Calculated properties

CuZn2GaS4 (space group #121), (1 1 0) face, outermost layer CuGaS2, subsurface Zn2S2, from the bulk band edges
functional: r2SCAN meta-GGA
valence band maximum below the vacuum level: 5.56 eV

CdSiAsP (space group #9), Si vacancy (VSi)
functional: r²SCAN with HSE06 band edges
ε(2+/+) − E_v: 0.50 eV
E_c − ε(2+/+): 1.32 eV
ε(+/0) − E_v: 0.60 eV
E_c − ε(+/0): 1.22 eV
ε(0/2−) − E_v: 1.25 eV
E_c − ε(0/2−): 0.57 eV

Li4SrP2 (space group #166), Li-site vanadium, 6c position, (x, y, z) = (0, 0, 0.14)
functional: r²SCAN with HSE06 band edges
ZPL energy for electron capture by the +2 charge state: 1.04 eV
Franck–Condon shift for electron capture at charge +2: 0.40 eV
average phonon energy for electron capture in charge state +2: 33 meV
lower bound on the Huang–Rhys factor S for electron capture in charge state +2: 12.3
classical NMP barrier (e⁻ capture, initial charge state +2): 0.25 eV
photoluminescence peak energy for radiative recombination of a conduction-band electron with the defect in charge state +2: 0.63 eV

Hf2Pt3 (space group #139), (0 0 1) face, outermost layer half a plane of Pt, subsurface Hf
functional: r2SCAN meta-GGA
surface energy: 1.98 J m⁻²

alpha-aluminium oxide (space group #167), C-C pair (CO–CAl)
functional: HSE06 hybrid DFT
remark: a level of C_Al–C_O may be missing
ε(3+/0) − E_v: 3.08 eV
E_c − ε(3+/0): 5.03 eV
ε(0/−) − E_v: 3.52 eV
E_c − ε(0/−): 4.59 eV
ε(−/3−) − E_v: 5.73 eV
E_c − ε(−/3−): 2.38 eV

anatase titania (space group #141), vacancy-F pair (VTi–FO)
functional: HSE06 hybrid DFT
metastable ε(−/2−) − E_v: 2.10 eV
metastable E_c − ε(−/2−): 1.55 eV
metastable ε(2−/3−) − E_v: 1.10 eV
metastable E_c − ε(2−/3−): 2.55 eV

m-zirconium oxide, Si-Cl pair (SiZr–ClO)
functional: HSE06 hybrid DFT
remark: Cl_O–Si_Zr(+5) can rearrange into a lower defect; Cl_O–Si_Zr(+5) may not be converged; the host may rearrange around Cl_O–Si_Zr(+5)
defect magnetic moment μ in the q = +5 state: 0 μB

In2TiO3 (space group #62), (1 0 1) face, outermost layer In, subsurface In and O
functional: r²SCAN+U
displacement of surface indium atoms away from the middle of the slab: -0.03 Å

dimagnesium tricarbide (space group #12), (0 1 0) face, outermost layer Mg2C3, subsurface Mg2C3
functional: r2SCAN meta-GGA
displacement of surface magnesium atoms away from the middle of the slab: -0.06 Å
displacement of surface carbon atoms away from the middle of the slab: 0.05 Å

LaCuSe2 (space group #14), antisite La on the Cu sublattice (LaCu)
functional: r²SCAN with HSE06 band edges
E_ZPL (hole capture, initial charge +1): 1.33 eV
E_rel (h⁺ capture at q = +1): 0.30 eV
mean phonon energy ħω for hole capture at q = +1: 16 meV
Huang–Rhys factor S (lower bound, hole capture, q = +1): 18.7
crossing-point barrier for nonradiative multiphonon hole capture by the center in charge state +1: 0.91 eV
E_em (radiative h⁺ capture, initial charge +1): 1.04 eV

BaCu3O4 (space group #65)
functional: r2SCAN meta-GGA
E_above_hull: 11 meV per atom
cohesive energy: 4.44 eV per atom
mass density: 5.45 g/cc

BaYCuTe3 (space group #63), (0 1 1) face, outermost layer Cu, subsurface Te
functional: r²SCAN+rVV10
height of occupied surface states above the valence-band maximum (VBM): 0.23 eV
mean in-plane tensile surface stress: 0.8 N/m

PtS (space group P42/mmc), Pt vacancy
functional: HSE06 hybrid DFT
ε(0/−) − E_v: 0.34 eV
E_c − ε(0/−): 1.32 eV
ε(−/2−) − E_v: 0.73 eV
E_c − ε(−/2−): 0.93 eV

tetragonal palladium(II) sulfide, S vacancy (VS)
functional: r²SCAN with HSE06 band edges
remark: further charges may be stable
number of unpaired electrons in the +2 charge state: 0.00
number of unpaired electrons in the +1 charge state: 1
number of unpaired electrons in the 0 charge state: 0.00

Hg2(H4TeO6)(H6TeO6)·2H2O (space group P-1), (10-1) surface, ending in half a plane of H over H, HO, O, HO2 (out of HO3), Hg and Te, from the bulk band edges
functional: HSE06 hybrid DFT
electron affinity χ: 2.78 eV

diamond-cubic carbon, C-vacancy-assisted migration of C-site Ga, charge state -2, unpaired electrons: 1
functional: RPA+ on HSE06's orbitals
remark: r2SCAN's barrier changed by -0.39 eV from the smaller supercell to the larger, so it may not be converged in the cell's size; r2SCAN's value in the smaller cell, where this and the later corrections are taken, differs from the larger cell's by 0.33 eV; The program warned of lost_moment; this method missed its lab check
energy barrier for migration in three dimensions: 8.61 eV

BaAg2S2 (space group #164), (10-12) face, outermost layer S, subsurface Ag, from the bulk band edges
functional: r2SCAN meta-GGA
valence band maximum below the vacuum level: 4.67 eV

Mn3Ta2S8 (space group Pbam), (010) surface, ending in S over Mn and S
functional: r2SCAN meta-GGA
local magnetic moment of the topmost Mn atoms: 3.26 μB

SrCaPt (space group Pnma), (101) surface, ending in SrPt over Sr
functional: r2SCAN meta-GGA
displacement of surface platinum atoms away from the middle of the slab: -0.46 Å
displacement of surface strontium atoms away from the middle of the slab: 0.12 Å

FeNiRh4Al2 (space group #123), (1 0 0) face, outermost layer NiRh2Al, subsurface FeRh2Al
functional: r2SCAN meta-GGA
electron work function: 4.75 eV

CuC5N2H5I (space group #2), (0 1 1) face, outermost layer H, subsurface H and H, from the bulk band edges
functional: HSE06 hybrid DFT
electron affinity χ: 3.50 eV

La2MgPt4Si3 (space group #115), (1 0 0) face, outermost layer LaMgPt2Si, subsurface LaPt2Si2
functional: r2SCAN meta-GGA
electron work function: 3.84 eV

silicon monoselenide (space group #5)
functional: r²SCAN+rVV10
formation enthalpy: -0.28 eV per atom

ordered CuIn0.5Al0.5S2 (space group #82), In-site Sn (SnIn)
functional: DD-RSH-CAM
ε(+/0) − E_v: 1.91 eV
E_c − ε(+/0): 0.81 eV
ε(0/−) − E_v: 2.17 eV
E_c − ε(0/−): 0.55 eV